Crystal, Symmetry, Functional, Electronic DOS in a window of about ±0.2 eV centered on the Fermi energy [states/eV per atom], Voigt–Reuss–Hill shear modulus [GPa], Aggregate Young's modulus Y (VRH) [GPa], c11 [GPa], c12 [GPa], c13 [GPa]
AlSnY, P-6m2, HSE06, 0.133, 36.98, 94.09, 130.7, 78.15, 31.64